Calculations on pyrochlore calcium pyrotantalate (under 2.5 GPa pressure) with GAM yield a frequency of the lowest Γ-point optical mode (negative values denote imaginary frequencies) of -64.70 cm^-1, a direction-averaged optical dielectric constant of 4.835, a mean long-wavelength refractive index of 2.199 and a birefringence Δn (n_e − n_o) of 0.000.

Calculations on PtAg3 in Pm-3m (+2% [111] uniaxial strain) with HSEsol (remark: doubtful: differences from other cells or methods may come from unequal k-meshes, smearings or other settings) yield a frequency of the lowest Γ-point optical mode (negative values denote imaginary frequencies) of 113.1 cm^-1.

Calculations on LaNi4Zn2 in I4/mmm with PET-OMat-S (machine-learned potential) yield a frequency of the lowest Γ-point optical mode (negative values denote imaginary frequencies) of 78.24 cm^-1.

With PBEsol, we obtain for La3CuSnSe7 in P6_3 (-1.2% (0001) biaxial strain) a frequency of the lowest Γ-point optical mode (negative values denote imaginary frequencies) of 38.52 cm^-1.